| formula | space group | system | method | remark | result |
|---|---|---|---|---|---|
| Ti3SiC2 MAX phase | - | dilute O dopant on a C site (OC) | r2SCAN | - | ΔH_sol at saturation 0.61 eV; volume change of the host lattice -3.1 Å³ per solute atom |
| TaBa3NaO6 | R-3c | F dopant on an O site (FO) | r2SCAN with HSE06 band edges | further charges may be stable | (+/0) donor level above the valence band 4.58 eV; (+/0) donor level below the conduction band 0.35 eV |
| luzonite-type InGa$_{3}$P$_{4}$ | - | erbium replacing indium, growth conditions giving the lowest defect formation energy | r2SCAN with HSE06 band edges | - | energy of formation for net charge +1 with the electron chemical potential at the VBM 2.73 eV; energy of formation for net charge 0 with the electron chemical potential at the VBM 2.16 eV; energy of formation for net charge -1 with the electron chemical potential at the VBM 4.68 eV |
| Zn3V4P6O24 (001) surface | P-1 | O termination above V, O and P, from the bulk band edges | HSE06 | - | conduction band minimum below the vacuum level 3.56 eV |
| Ba5Nb2O10 | Cmc21 | (010) surface, ending in half a plane of Ba over half a plane of Ba and O, from the bulk band edges | r2SCAN | - | ionization energy 4.15 eV |
| W2N3 | P63/mmc | - | r2SCAN+rVV10 | - | E_exf per unit area 32.1 meV Å⁻²; layer exfoliation energy (ΔE_exf) 46 meV per atom; E_exf (lower-energy stacking) 39.3 meV Å⁻²; monolayer density of states at the Fermi level 0.36 per eV per atom; single-layer work function Φ 7.22 eV |
| Pd2CeAs2 (101) surface | I4/mmm | As termination above Pd | r2SCAN | - | Δz of surface As (positive away from the slab center) -0.05 Å |
| HoNaRb2F6 | I4/m | vacant F site (VF), site multiplicity 4, Wyckoff letter e, coordinates 0 0 0.26 | r2SCAN with HSE06 band edges | - | ZPL for capture of a valence-band hole (initial charge state 0) 7.03 eV; reorganisation energy λ for hole capture by a centre of charge 0 1.67 eV; average vibrational quantum for hole capture by a center of charge 0 32 meV; lower bound on the HR factor for hole capture at charge 0 52.3; classical hole capture barrier (q = 0) 4.29 eV; emission peak energy for radiative hole capture in charge state 0 5.36 eV |
| CaBaSiS4 (001) surface | P21/m | Ba termination above S | r2SCAN+rVV10 | - | average surface stress (fxx + fyy)/2 (positive in tension) 0.3 N/m |
| Mo0.75Rh0.25O2 | P42/mnm | substitutionally disordered alloy | r2SCAN+U | - | enthalpy of mixing -17.6 meV per atom; regular solution parameter Ω -0.282 eV per shared site; net spin magnetization 0.42 μB per atom; density 6.40 g cm⁻³; excess volume relative to Vegard's law -0.4 % |
| SnMg2SiP4 (001) surface | I-4 | a half-occupied layer of MgSn termination above 2 P | r2SCAN | - | γ_avg 1.11 J/m2; occupied surface-state energy relative to the VBM 0.60 eV; energy separation of unfilled surface states below the conduction-band bottom 0.60 eV; isotropic part of the mean tensile surface stress 1.3 N/m |
| Ti3Hf2N4 (0001) surface | P-3m1 | Ti termination above N and Hf | r2SCAN | - | γ_surf 2.56 J/m2 |